DFT results

formula & symmetry & case & method & r2SCAN BTE lattice thermal conductivity at 300 K, averaged over x, y and z [W/m-K] & lattice thermal conductivity along the least conductive direction at 300 K (BTE, r2SCAN) [W/m-K] & r2SCAN Boltzmann-transport lattice thermal conductivity anisotropy (highest/lowest direction) at 300 K & average phonon linewidth-to-frequency ratio at 300 K from the Boltzmann transport equation with r2SCAN [%] & off-diagonal share of the lattice thermal conductivity at 300 K from r2SCAN Boltzmann transport [%] \\
\hline
Mg$_{2}$HgS$_{3}$ & Cmc2$_{1}$ & temperature: 300 & Boltzmann equation in r²SCAN+rVV10 & 2.14 & 1.72 & 1.68 & 2.53 & 8.33 \\